DFT results

formula, symmetry, functional, computed band gap [eV]
orthorhombic NbKO3, #38, HSE06@PBE, 3.8